{"compound": "Al3B2As5", "space_group": "R3m", "system": "+2.4% biaxial strain in the (10-10) plane, other dimensions held", "method": "HSE06", "remark": "without LO-TO splitting", "highest-frequency Γ mode without LO–TO splitting [cm-1]": 646}
{"compound": "Mo5Pt", "space_group": "Cmmm", "system": "on the lattice of V5Pt", "method": "PET-OMat-S (machine-learned potential)", "remark": "without LO-TO splitting", "highest-frequency Γ mode without LO–TO splitting [cm-1]": 313}
{"compound": "La2NiZn", "space_group": "Amm2", "system": "at 3 GPa", "method": "r2SCAN", "remark": "without LO-TO splitting", "highest-frequency Γ mode without LO–TO splitting [cm-1]": 183}
{"compound": "1T-HfSe2", "space_group": "P-3m1", "system": "-0.8% uniaxial strain along [1-100]", "method": "LDA", "remark": "without LO-TO splitting", "highest-frequency Γ mode without LO–TO splitting [cm-1]": 222}
{"compound": "Sn3Se2", "space_group": "#139", "method": "r2SCAN+rVV10", "remark": "without LO-TO splitting", "highest-frequency Γ mode without LO–TO splitting [cm-1]": 145}
{"compound": "CuAl5", "space_group": "#164", "method": "HSE06", "remark": "without LO-TO splitting", "highest-frequency Γ mode without LO–TO splitting [cm-1]": 324}
{"compound": "Sn5S2Se2Te", "space_group": "#160", "system": "-2.4% biaxial strain in the (10-10) plane", "method": "r2SCAN", "remark": "doubtful: differences from other cells or methods may come from unequal k-meshes, smearings or other settings; without LO-TO splitting", "highest-frequency Γ mode without LO–TO splitting [cm-1]": 214}
{"compound": "BiRhBr6", "space_group": "#5", "method": "PET-MAD-S 1.6+D3(BJ) (machine-learned potential)", "remark": "without LO-TO splitting", "highest-frequency Γ mode without LO–TO splitting [cm-1]": 246}